Calculated properties

Formula  Space group  Case  Theory  Remark  Formation energy [eV]
AsIn  -  neutral As-on-In antisite defect, 32-atom cell, In-rich  TPSS  doubtful: it includes the strain energy of another functional's geometry  2.04
GeSiTi2  P2/m  neutral Ti vacancy, 24-atom cell, from the pure elements  PBE  -  1.82
Al2PAs  R3m  neutral As interstitial, 52-atom cell, from the pure elements  PBEsol  doubtful: it includes the strain energy of another functional's geometry  3.33
CrO3  Ama2  neutral O vacancy (site 3 of 3), 32-atom cell, O-rich  r²SCAN+rVV10  doubtful  2.24
GeSnTe2  P4/mmm  neutral Te vacancy (next to 2 Ge and 4 Sn), 32-atom cell, from the pure elements  PBE  doubtful: it includes the strain energy of another functional's geometry  1.44
N2NbTa  P-6m2  neutral native N interstitial, 32-atom cell, from the pure elements  PBEsol  doubtful: it includes the strain energy of another functional's geometry  3.64
N3Nb2Ta  P-6m2  neutral Nb-on-Ta antisite defect, 24-atom cell, from the pure elements  PET-OMAD-S (machine-learned potential)  -  0.00
NbO5Ta  Pm  neutral Ta vacancy, 28-atom cell, from the pure elements  LDA  doubtful: it includes the strain energy of another functional's geometry  18.69